Simulation summary

crystal	space group	case	method	result
AgMnInTe3	P1	+1.5% biaxial strain in the (100) plane	DFT-r2SCAN	longest distance from Ag to its first shell of neighbours 2.836 Å; strain normal to the (100) plane -1.795 %
CaAg4P2	Cmmm, orthorhombic	at 2.5 GPa	DFT-r2SCAN	longest distance from Ag to its first shell of neighbours 2.907 Å; change in volume -2.679 %
Ca6PtAg	Amm2	-	DFT-r2SCAN	longest distance from Ag to its first shell of neighbours 3.347 Å
ordered K0.5Na0.5AgC2N2	P2/m, monoclinic	at 6 GPa	DFT-PBEsol	longest distance from Ag to its first shell of neighbours 2.006 Å; change in volume -27.45 %